crystal & space group & functional & remark & E_f [eV atom⁻¹] \\
\hline
NbCoMnSi2 & I-4m2 & LDA & not the ground state; doubtful & -0.45 \\